Simulation summary

Q: What does DFT-r2SCAN give for diffusion of interstitial manganese in N5Ta4 (space group I4/m)?
A: The QTAIM (Bader) net atomic charge of Mn at the saddle point is 1.00 e, the Mn magnetic moment at the saddle point is 3.14 Bohr magnetons, the defect relaxation volume in the saddle-point configuration is 13.9 Å^3, the minimum Mn-N distance at the transition state is 1.98 Å and the minimum Mn-Ta distance at the transition state is 2.54 Å.

Q: What does DFT-r2SCAN give for Mn interstitial in hydrogenated amorphous silicon carbonitride (a-SiCN:H, 39 at.% H) (charge +2, mean over cells' lowest sites) (remark: the glass is a bond-switching model)?
A: The Mn Bader charge is 1.34 e and the total magnetic moment is 5 Bohr magnetons.

Task: estimate the DFT-r2SCAN result for Mn on Mo's site in MoC (space group P-6m2).
Answer: net Bader charge of manganese 0.93 e, local magnetic moment on Mn 0.86 Bohr magnetons, relaxation volume ΔV_rel -4.2 Å^3, minimum Mn-C distance 2.15 Å and minimum Mn-Mo distance 2.79 Å

Task: estimate the DFT-r2SCAN result for Mn migration by the vacancy mechanism in Ru2Al3 (space group I4/mmm) (on Al's site, paired with a vacancy of Al).
Answer: Bader charge on Mn in the most stable configuration 0.71 e, local magnetic moment on Mn in the most stable configuration 3.35 Bohr magnetons, relaxation volume in the lowest-energy state -6.1 Å^3, nearest manganese-ruthenium separation in the lowest-energy state 2.64 Å and nearest manganese-aluminum separation in the lowest-energy state 2.74 Å

Q: What does DFT-r2SCAN give for vacancy-mediated migration of manganese in MoSi2 (space group I4/mmm) (on Mo's site, paired with a vacancy of Mo)?
A: The Bader charge on Mn in the most stable configuration is 0.09 e, the local magnetic moment on Mn in the most stable configuration is 0 Bohr magnetons, the relaxation volume in the lowest-energy state is -8.8 Å^3, the nearest manganese-silicon separation in the lowest-energy state is 2.54 Å and the nearest manganese-molybdenum separation in the lowest-energy state is 3.17 Å.

Q: What does DFT-r2SCAN give for vacancy-mediated migration of manganese in Al3Ti (space group I4/mmm) (starting from Mn on Al's site and a vacancy of Al, whose lowest pair has Mn moved to Ti's site)?
A: The QTAIM (Bader) net atomic charge of Mn at the saddle point is -0.37 e, the Mn magnetic moment at the saddle point is 3.58 Bohr magnetons, the defect relaxation volume in the saddle-point configuration is -1.0 Å^3, the minimum Mn-Al distance at the transition state is 2.65 Å and the minimum Mn-Ti distance at the transition state is 2.81 Å.

Task: estimate the DFT-r2SCAN result for Mn migration by the vacancy mechanism in RhAl (space group Pm-3m) (on Al's site, paired with a vacancy of Al).
Answer: QTAIM (Bader) net atomic charge of Mn at the saddle point 0.87 e, Mn magnetic moment at the saddle point 4.13 Bohr magnetons, defect relaxation volume in the saddle-point configuration 2.9 Å^3 and minimum Mn-Rh distance at the transition state 2.37 Å

Q: What does DFT-r2SCAN give for manganese in an interstitial position in Si2Ti (space group Cmcm)?
A: The net Bader charge of manganese is -1.21 e, the local magnetic moment on Mn is 0 Bohr magnetons, the relaxation volume ΔV_rel is 16.9 Å^3, the minimum Mn-Si distance is 2.14 Å and the minimum Mn-Ti distance is 2.70 Å.

Task: estimate the DFT-r2SCAN result for a substitutional manganese impurity in Re (space group P63/mmc).
Answer: net Bader charge of manganese 0.53 e, local magnetic moment on Mn 2.89 Bohr magnetons, relaxation volume ΔV_rel -1.6 Å^3 and minimum Mn-Re distance 2.73 Å

Q: What does DFT-r2SCAN give for vacancy-mediated migration of manganese in B2Ta (space group P6/mmm) (on Ta's site, paired with a vacancy of Ta)?
A: The Bader charge on Mn in the most stable configuration is 1.05 e, the local magnetic moment on Mn in the most stable configuration is 3.54 Bohr magnetons, the relaxation volume in the lowest-energy state is -5.7 Å^3, the nearest manganese-boron separation in the lowest-energy state is 2.41 Å and the nearest manganese-tantalum separation in the lowest-energy state is 3.09 Å.